## orthorhombic Si3 Ta5 in Fmmm
DFT (r2SCAN) results
density of states within about 0.4 eV of the Fermi energy: 0.336 states/eV per atom

## defect wurtzite HC$_{2}$N$_{3}$, neutral nitrogen self-interstitial ($\mathrm{N_{i}}$), 48-atom supercell, elemental reference states
PET-OMat-S (machine-learned potential) results
energy of formation: 6.69 eV

## tetragonal Ga1 Pt2 Ti3 in P4/mmm
hybrid DFT (HSE06) results
density of states within about 0.4 eV of the Fermi energy: 0.691 states/eV per atom

## orthorhombic Hf2 Ni1 Si3 in Fmmm, substitutional germanium on the silicon site ($\mathrm{Ge_{Si}}$) (site 1 of 2), site fraction 1/18
DFT (r2SCAN) results
cell parameter a: 7.256 Å
b lattice parameter: 7.682 Å
lattice parameter c: 13.30 Å
mean dopant–neighbour distance over the 3 closest atoms: 2.286 Å
volume change per atom: 0.439 %

## tetragonal Fr1 Na2 S4 Sb1 in I$\bar{4}$2m, substitutional silicon on the antimony site ($\mathrm{Si_{Sb}}$), site fraction 1/4
DFT (r2SCAN) results
substitution energy: -0.58 eV

## cubic Ag1 Cs2 F6 Rh1 in Fm$\bar{3}$m
DFT-PBEsol results
ΔH$_{f}$: -2.00 eV atom⁻¹

## trigonal Bi1 Co2 O6(11$\bar{2}$0) surface in P$\bar{3}$1m, film thickness 9.7 Å
PET-OMat-S (machine-learned potential) results
surface energy σ: 0.87 J/m²

## monoclinic Mg3 Se1 Te2 in Cc, substitutional silver on the magnesium site ($\mathrm{Ag_{Mg}}$) (site 1 of 3), site fraction 1/18
DFT (r2SCAN) results
total spin magnetic moment of the cell: 1 μ_B
maximum spin magnetic moment on a single atom: 0.224 μ_B